[r2SCAN] CsCl-type RhAl(110) with 8.0 H atoms per nm², deposited at random and annealed, mean of 2 samples, 100 Å² surface cell: average interfacial Al-H bond length (added atoms to substrate) = 1.92 Å, average interfacial Rh-H bond length (added atoms to substrate) = 1.77 Å